{"formula": "PdSc₃", "sg": "No. 71", "xc": "DFT-r2SCAN", "average Sc Bader charge [e]": 0.86, "average Pd Bader charge [e]": -2.58}
{"formula": "ordered CsGdSe₁.₅S₀.₅", "sg": "No. 156", "xc": "r2SCAN+rVV10", "calculated minimum direct band gap [eV]": 2.17}
{"formula": "NbBO4", "sg": "I41/amd", "xc": "DFT-r2SCAN", "stiffness coefficient c11 [GPa]": 540, "stiffness coefficient c12 [GPa]": 39.1, "stiffness coefficient c13 [GPa]": 194, "stiffness coefficient c33 [GPa]": 638, "stiffness coefficient c44 [GPa]": 159, "stiffness coefficient c66 [GPa]": 88.4}
{"formula": "Ga₂Sr₂O₅", "sg": "No. 61", "xc": "DFT-r2SCAN", "ratio of bulk modulus to shear modulus": 1.79, "longitudinal acoustic velocity [km s⁻¹]": 5.25, "S-wave velocity V_S [km s⁻¹]": 2.97, "average sound velocity [km s⁻¹]": 3.30, "θ_Debye [K]": 405, "κ_ph,min [W/mK]": 1.1}
{"formula": "C₁₅H₁₃N₅O", "sg": "No. 2", "xc": "r2SCAN+rVV10", "average Bader volume of C [Å^3]": 10.6, "average Bader volume of H [Å^3]": 5.7, "average Bader volume of O [Å^3]": 17.7, "average Bader volume of N [Å^3]": 13.0}
{"formula": "Tutton salt Cs₂Fe(SO₄)₂·6H₂O", "xc": "r2SCAN+U", "stiffness coefficient c11 [GPa]": 38.1, "stiffness coefficient c12 [GPa]": 20.5, "stiffness coefficient c13 [GPa]": 21.8, "stiffness coefficient c22 [GPa]": 44.1, "stiffness coefficient c23 [GPa]": 16.8, "stiffness coefficient c33 [GPa]": 38.2}
{"formula": "AgPtCl6", "sg": "C2/c", "xc": "r2SCAN+rVV10", "magnitude of the Ag spin magnetic moment with spin-orbit coupling [Bohr magnetons]": 0.35}
{"formula": "neodymium oxytelluride (Nd₂O₂Te)", "sg": "No. 139", "xc": "DFT-r2SCAN", "G-modulus [GPa]": 38.6, "elastic modulus (E) [GPa]": 99.5, "transverse contraction ratio": 0.29, "ρ_calc [g/cm^3]": 6.97, "modulus of hydrostatic compression [GPa]": 77.2, "universal elastic anisotropy (A_U)": 1.2}
{"formula": "Bi₂Pb₅Se₈", "sg": "No. 164", "xc": "r2SCAN+rVV10", "first-neighbor distance r(Bi–Se) [angstrom]": 2.87, "first-neighbor distance r(Pb–Se) [angstrom]": 3.05}
{"formula": "Sn₃In₆Ag", "sg": "No. 11", "xc": "DFT-r2SCAN", "4d orbital population per Ag atom (occupied states)": 9.7, "centre of gravity of the occupied Ag 4d states with respect to the Fermi energy [eV]": -5.39, "5s orbital population per In atom (occupied states)": 1.3, "centre of gravity of the occupied In 5s states with respect to the Fermi energy [eV]": -4.88, "5p orbital population per In atom (occupied states)": 1.8, "centre of gravity of the occupied In 5p states with respect to the Fermi energy [eV]": -3.56}
{"formula": "SnZrSe₄", "sg": "No. 31", "xc": "r2SCAN+rVV10", "optical reflectivity R at 450 nm [%]": 32, "optical reflectivity R at 550 nm [%]": 31, "optical reflectivity R at 633 nm [%]": 33, "optical reflectivity R at 650 nm [%]": 34}
{"formula": "LaCuFeO₆", "sg": "No. 1", "xc": "DFT-HSE06", "calculated minimum direct band gap [eV]": 2.35}
{"formula": "GaNi₂Ba₂", "sg": "No. 166", "xc": "r2SCAN+rVV10", "density of states at the Fermi level [per eV per atom]": 0.77}
{"formula": "MoV₃Hf₂", "sg": "No. 166", "xc": "DFT-r2SCAN", "formation energy [eV atom⁻¹]": -0.07}
{"formula": "Rh₁₄FeSc", "sg": "No. 123", "xc": "DFT-r2SCAN", "average Sc Bader charge [e]": 1.58, "average Fe Bader charge [e]": 0.78, "average Rh Bader charge [e]": -0.17}
{"formula": "FeMn₃", "sg": "No. 71", "xc": "DFT-r2SCAN", "G-modulus [GPa]": 76.6, "elastic modulus (E) [GPa]": 179, "transverse contraction ratio": 0.17, "ρ_calc [g/cm^3]": 7.28, "modulus of hydrostatic compression [GPa]": 90.1, "universal elastic anisotropy (A_U)": 1.6}
{"formula": "Ru₃Mg₂La₅", "sg": "No. 199", "xc": "DFT-r2SCAN", "absorptive part of the interband relative permittivity at 3 eV": 17, "absorptive part of the interband relative permittivity at 5 eV": 6.0}
{"formula": "Cu₂SrBa₂", "sg": "No. 127", "xc": "DFT-r2SCAN", "optical reflectivity R at 450 nm [%]": 46, "optical reflectivity R at 550 nm [%]": 49, "optical reflectivity R at 633 nm [%]": 58, "optical reflectivity R at 650 nm [%]": 60}
{"formula": "GaCuLaGe₂", "sg": "No. 119", "xc": "DFT-r2SCAN", "average Bader volume of La [Å^3]": 22.6, "average Bader volume of Cu [Å^3]": 15.2, "average Bader volume of Ga [Å^3]": 16.6, "average Bader volume of Ge [Å^3]": 21.5}
{"formula": "Sc2Zn3In3", "sg": "P-6m2", "xc": "DFT-r2SCAN", "first-neighbor distance r(Sc–Zn) [angstrom]": 2.87, "first-neighbor distance r(Zn–In) [angstrom]": 2.95, "first-neighbor distance r(Sc–In) [angstrom]": 2.97}
{"formula": "Sn₂MnTl₃Se₆", "sg": "No. 12", "xc": "r2SCAN+rVV10", "average Bader volume of Tl [Å^3]": 29.4, "average Bader volume of Mn [Å^3]": 12.6, "average Bader volume of Sn [Å^3]": 18.4, "average Bader volume of Se [Å^3]": 29.3}
{"formula": "Au₃MgY₂", "sg": "No. 164", "xc": "DFT-r2SCAN", "formation energy [eV atom⁻¹]": -0.84}
{"formula": "CaYIr4", "sg": "F-43m", "xc": "DFT-r2SCAN", "K_0 [GPa]": 199}
{"formula": "BiAlS", "sg": "C2/m", "xc": "r2SCAN+rVV10", "unscreened Drude ħω_p [eV]": 3.90, "minimum unscreened ħω_p over polarizations [eV]": 0.17, "energy of the lowest plasmon mode [eV]": 2.80, "interband transition threshold [eV]": 0.68, "energy width of the transparent range above the plasmon [eV]": 0.24, "percentage of solar radiation absorbed by an opaque slab [%]": 54}